{"compound": "tetragonal Ni-Mn-Ga compound Ni₂MnGa", "space_group": "I4/mmm, no. 139", "system": "at 15 GPa", "method": "TPSS", "net spin moment [Bohr magnetons per atom]": 1.01, "measured": "Ni2MnGa (Fm-3m) at ambient pressure: saturation moment per atom = 1.05 μB"}
{"compound": "CsKLiSb", "space_group": "P21/m", "method": "PBEsol", "mean bond length between the K site and its 14 nearest neighbours [Å]": 4.006}
{"compound": "Ba2SrRhSe6", "space_group": "Fm-3m", "method": "LDA", "remark": "doubtful: it includes the strain energy of another functional's geometry", "enthalpy of formation [eV atom⁻¹]": -1.02}
{"compound": "rhombohedral indium gallium fluoride InGaF₆", "space_group": "R3̄, no. 148", "method": "PBEsol", "lowest Γ-point phonon frequency excluding acoustic modes (imaginary reported as negative) [1/cm]": 126.4, "mean high-frequency relative permittivity": 2.361, "isotropically averaged refractive index n(λ → ∞)": 1.536, "Δn (ne − no)": 0.013}